amorphous HfO2 with 6.7 OH/nm², reaction O-H* + HfCp(OMe)3 → O-Hf(C5H5)(OMe)2* + MeOH (HfCp(OMe)3 = (cyclopentadienyl)trimethoxohafnium) at a full inhibitor layer of (dimethylamino)trimethylsilane (bound by SiMe3(NMe2) + H* → SiC3H9* + C2H7N; 2.5 per nm²), less one molecule per cell,, 1.19 nm² of surface per supercell by ωB97M-V//r²SCAN+rVV10 (remark: not checked against measurements; one patch of a glass that a learned potential made) → transition-state energy referenced to the reactants at infinite separation -0.77 eV, Ea from the adsorbed state 1.00 eV, increase in TS energy caused by the inhibitor, relative to the uninhibited surface, each at its best site 1.28 eV, ΔEr for non-interacting reactants going to non-interacting products -0.31 eV
bare TiN(100), RuO4 adsorbed on a full inhibitor layer of octylphosphonic acid (bound by OctPO3H2 → PC8H18O3* + ½ H2; 5.0 per nm²), 1.78 nm² cell by r²SCAN+rVV10 (remark: not checked against measurements; its electronic state is in doubt) → molecular adsorption energy, E(surface + molecule) − E(surface) − E(molecule) -5.19 eV
Ru(0001) (clean surface), reaction HfCl4 → HfCl3* + Cl* at a full inhibitor layer of p-toluidine (bound by toluidine → C7H8N* + ½ H2; 1.9 per nm²), 1.57 nm² of surface per supercell by r²SCAN+rVV10 (remark: not checked against measurements; an unconfirmed saddle; the inhibitors move aside, over an unknown barrier; the top may be a constrained point on the way into the layer) → transition-state energy referenced to the reactants at infinite separation -1.02 eV, Ea from the adsorbed state 0.12 eV, increase in TS energy caused by the inhibitor, relative to the uninhibited surface, each at its best site 1.80 eV
amorphous SiO2 with 4.1 OH per nm², tris(methylcyclopentadienyl)yttrium adsorbed on a full inhibitor layer of (dimethylamino)trimethylsilane (bound by SiMe3(NMe2) + H* → SiC3H9* + C2H7N; 2.8 per nm²), 1.45 nm² cell by optB88-vdW//r²SCAN+rVV10 (remark: not checked against measurements; one patch of a glass that a learned potential made; the slab has a lower form) → molecular adsorption energy, E(surface + molecule) − E(surface) − E(molecule) -1.04 eV
W(110) (clean surface), reaction HfCl4 → HfCl3* + Cl* at a full inhibitor layer of FC6H4NH2 (bound by FC6H4NH2 → C6H5NF* + ½ H2; 2.7 per nm²), less one molecule per cell,, 1.48 nm² of surface per supercell by rev-vdW-DF2//r²SCAN+rVV10 (remark: not checked against measurements) → energy change of reaction from isolated reactants to adsorbed products -2.86 eV
clean, unfunctionalized surface of amorphous Al2O3, HfCl4 adsorbed on a full inhibitor layer of aniline (bound by aniline → C6H6N* + H*; 2.7 per nm²), less one molecule per cell,, 1.11 nm² of surface per supercell by r²SCAN+rVV10 (remark: not checked against measurements; one patch of a glass that a learned potential made) → molecular adsorption energy, E(surface + molecule) − E(surface) − E(molecule) -1.81 eV
amorphous TiO2 at an OH density of 4.1 nm⁻², with the O-Ru(C5H5)* product of RuCp2 + O-H* → O-Ru(C5H5)* + CpH, reaction Ru(C5H5)* + H2 → RuH* + CpH, 1.46 nm² slab cell, gas phase at 10 Pa by transition-state theory on rev-vdW-DF2//r²SCAN+rVV10 (remark: not checked against measurements; a higher saddle may lie on the way; a structure isn't fully relaxed; includes a rearrangement of the surface; one patch of a glass that a learned potential made; the adsorbed and transition states count from slightly different forms of the surface; the reference surface relaxed to a lower form; with estimated vibrations) → log10 of net reaction events per site per second at 150 °C, disregarding competing reactions -27.1, log10 of net reaction events per site per second at 250 °C, disregarding competing reactions -20.6, log10 of net reaction events per site per second at 350 °C, disregarding competing reactions -16.3, log10 of net reaction events per site per second at 450 °C, disregarding competing reactions -13.1
bare Cu(110), reaction C4H9S* → C4H8 + SH* at a full inhibitor layer of butanethiol (bound by BuSH → C4H9S* + ½ H2; 5.6 per nm²), 1.08 nm² cell by rev-vdW-DF2//r²SCAN+rVV10 (remark: r2SCAN+rVV10 missed its lab check on layers' densities and losses; a surface atom is also pulled from its site; other bonds change too) → ΔE_rxn to the adsorbed products 0.99 eV, energy of reaction to the separated products 1.47 eV, desorption energy of the gaseous by-product 0.48 eV